formula  case  method  remark  result
GaN in the NaCl (B1) structure containing 12.5% zinc and 12.5% silicon on the metal sites  unstressed, disorder represented by a single Ga36Zn6Si6N48 quasirandom cell  DFT (PBEsol)  the same calculation in HSE06 missed its lab check  computed band gap (counting any defect levels) 0.36 eV
antipolar orthorhombic (Pbca) HfO2 with Ta on 12.5% of the cation sites and charge-compensating vacancies on 3.12% of the cation sites  unstressed, disorder represented by a single Hf27Ta4O64 quasirandom cell  DFT (PBEsol)  not checked against measurements  computed band gap (counting any defect levels) 3.45 eV
an SnS-type monolayer of SnTe  relaxed from a polar start  DFT (r2SCAN)  not checked against measurements  computed band gap 1.03 eV
Si-substituted rutile TiO2 (1 Si_Ti per 8-f.u. cell)  epitaxial (110) film, 0% in-plane biaxial strain, C2/m symmetry  DFT-LDA  not checked against measurements; for one orientation of the dopants  computed band gap 1.81 eV
zinc blende GaN with Zn on 4.17% of the cation sites and Hf on 4.17% of the cation sites  stress-free, one quasi-random Ga44Zn2Hf2N48 cell  DFT (PBEsol)  the same calculation in HSE06 missed its lab check  computed band gap (counting any defect levels) 1.21 eV
sphalerite-structure GaN:Sc (29.2 at.% of cations)  unstressed, disorder represented by a single Ga34Sc14N48 quasirandom cell  DFT (r2SCAN)  the same calculation in HSE06 missed its lab check  computed band gap (counting any defect levels) 2.83 eV
wurtzite AlN containing 8.33 at.% neodymium relative to total cations  unstressed, disorder represented by a single Al44Nd4N48 quasirandom cell  DFT-LDA  the same calculation in HSE06 missed its lab check; 4f levels left out  computed band gap (counting any defect levels) 3.34 eV
Zn/V co-substituted AlN in the layered hexagonal phase, kept flat, with cation-site fractions of 4.17% and 2.08%, respectively  unstressed, disorder represented by a single Al45Zn2VN48 quasirandom cell  HSE06 on r2SCAN+rVV10 geometries  this method missed its lab check  computed band gap (counting any defect levels) 1.67 eV
wurtzite GaN containing 33.3 at.% scandium relative to total cations  (0001) growth plane, 0% biaxial strain, disorder represented by a single quasi-random Ga32Sc16N48 supercell  HSE06 on r2SCAN+rVV10 geometries  this method missed its lab check  computed band gap (counting any defect levels) 3.74 eV
SrTiO3 perovskite with 1 Ti on Sr sites and 1 strontium vacancy per 8 f.u.  lowest in energy of the arrangements tried, cell shape and volume relaxed, space group P1  HSE06 on r2SCAN+rVV10 geometries  not checked against measurements; functionals give different space groups  computed band gap 3.54 eV
w-ZnO  σ = 0  G0W0@r2SCAN on r2SCAN+rVV10 geometries  the same calculation in HSE06 missed its lab check; an electronic state is unsure  computed band gap 3.09 eV
perovskite phase of NaTaO3  (001) film at -3% biaxial strain, space group Pna21  DD-PBE0 on r2SCAN+rVV10 geometries  not checked against measurements  computed band gap 4.66 eV